{"formula": "NH3 on AlN(10-10) with every top Al capped by one NH2 and every top N capped by one H", "case": "intact molecule, surface coverage 1.08 nm^-2", "xc": "r2SCAN+rVV10", "adsorption-induced deformation energy of the surface [eV]": 0.04, "E_def(adsorbate) [eV]": 0.00, "interaction energy of the deformed adsorbate and surface [eV]": -0.40, "adsorption energy contribution from nonlocal vdW correlation [eV]": -0.11, "adsorption ΔZPE [eV]": 0.06, "highest harmonic vibrational frequency of the adsorbate [cm^-1]": 3577}
{"formula": "silicon-doped tetragonal-phase ZrO2 (P42/nmc), doping level 6.25% of cation sites", "case": "in-plane cell vectors of the polar phase's (111) plane scaled by 0% biaxial strain, own orientation of lowest energy, one special quasi-random Zr30Si2O64 cell", "xc": "r2SCAN+rVV10", "volume per cation [Å³]": 33.67, "(σxx + σyy)/2 with z along the plane normal, tensile positive [GPa]": 1.6}
{"formula": "non-crystalline In-Ga oxide of metal composition In:Ga = 1:2", "case": "O atom (bonded to 3 Ga; 3.46 Å from the defect) at interstitial H (charge -1; as H on metal; nearest metals In at 1.8 Å, Ga at 2.1 Å, Ga at 3.1 Å, Ga at 3.4 Å and Ga at 3.7 Å)", "xc": "HSE06 on r2SCAN geometries", "remark": "such values missed their lab check; a learned potential made the glass; usually not the lowest form at this charge", "¹⁷O C_Q [MHz]": 5.10}
{"formula": "CH_Se substitutional complex in monolayer 1T-PtSe2 without substrate", "xc": "rev-vdW-DF2", "remark": "not checked against measurements", "formation energy when neutral (from graphite, H2 gas and solid Se) [eV]": 2.94}
{"formula": "gas-phase EI fragmentation pathway WCl5(OH) + e⁻ → WCl4(OH) + Cl⁺ + 2e⁻", "xc": "r2SCAN-D4//ωB97X-D3(BJ)", "remark": "not checked against measurements", "Eth (thermochemical, 0 K) [eV]": 15.46}
{"formula": "H2O on α-cristobalite SiO2 (101) with 4.9 NH2 per square nanometre", "case": "intact molecule, surface coverage 0.61 nm^-2", "xc": "r2SCAN+rVV10", "remark": "the surface is metastable, as it has a lower form", "length of the shortest O-H···N H-bond, measured from the adsorbate H atom to the acceptor [Å]": 2.21, "largest change in O-H bond length on adsorption [Å]": 0.011}
{"formula": "the aqueous equilibrium [InF(H2O)5]²⁺ ⇌ [InF(OH)(H2O)4]⁺ + H⁺", "xc": "PBE0-D3(BJ)/SMD//B3LYP-D4 with no outer waters and a literature proton hydration energy", "remark": "the same calculation in ωB97M-V/SMD missed its lab check; the method's mean absolute error on like measurements is 4.1 log units", "acid dissociation constant (pKa) at 25 °C": 3.0}
{"formula": "W(110) (clean surface)", "case": "chlorotrimethylsilane adsorbed, supercell area of 1.13 nm²", "xc": "transition-state theory on optB88-vdW//r2SCAN+rVV10", "remark": "not checked against measurements", "Arrhenius activation energy of molecular desorption at 250 °C [eV]": 0.64, "log10 of the first-order rate constant for molecular desorption in s⁻¹ at 150 °C": 8.3, "log10 of the first-order rate constant for molecular desorption in s⁻¹ at 250 °C": 9.8, "log10 of the first-order rate constant for molecular desorption in s⁻¹ at 350 °C": 10.7, "log10 of the first-order rate constant for molecular desorption in s⁻¹ at 450 °C": 11.4}
{"formula": "ferroelectric t-PbZr0.5Ti0.5O3(001) (P4mm) between (001)-oriented aluminum plates with no voltage across them", "case": "17 cation planes thick, ending in PbO, ordered alloy, fcc Al strained to fit the film, abrupt single-domain model, planes counted from the interface that the polarization points away from", "xc": "r2SCAN+rVV10", "remark": "not checked against measurements; an electrode reconstructed", "average cation Bader charge in cation layer 1 [e]": 1.28, "average cation Bader charge in cation layer 2 [e]": 2.45, "average cation Bader charge in cation layer 3 [e]": 1.40, "average cation Bader charge in cation layer 4 [e]": 2.46, "average cation Bader charge in cation layer 5 [e]": 1.40, "average cation Bader charge in cation layer 6 [e]": 2.46}
{"formula": "vacancy-compensated Sr-doped Pca2₁ ZrO2, Sr on 9.38% of cation sites and vacancies on 4.69% of O sites", "case": "fully relaxed Zr29Sr3O61 supercell, one special quasi-random structure", "xc": "DFT-PBEsol", "remark": "not checked against measurements", "Hill-averaged bulk modulus [GPa]": 180, "Hill average of the shear modulus, μH [GPa]": 73}
{"formula": "face-centred cubic rhodium (100) with a thin melt-quenched Si3N4 cap layer", "case": "areal atomic density of layer 48 nm⁻², 2 samples averaged, 116 Å² periodic surface cell", "xc": "r2SCAN + Boltzmann transport", "remark": "this method missed its lab check; a learned potential made the layer", "1 − p, with p the Fuchs specularity parameter (0 for specular reflection)": 0.858, "(ρ_film − ρ0)·t/2 for a thick film with two identical surfaces [μΩ cm nm]": 5.71}
{"formula": "cubic InAs (indium(III) arsenide)", "sg": "#216", "case": "sessile Lomer edge dislocation, Burgers vector 1/2⟨110⟩, line along ⟨110⟩, glide plane (001), core structure: 5/7 ring, dipole array with cores 21 Å apart", "xc": "DFT-r2SCAN", "remark": "not checked against measurements; the crystal between the cell's cores is strongly sheared", "prelogarithmic energy factor [eV/Å]": 0.404, "average excess volume per unit length of the As-core and In-core dislocations [Å³/Å]": 2.5}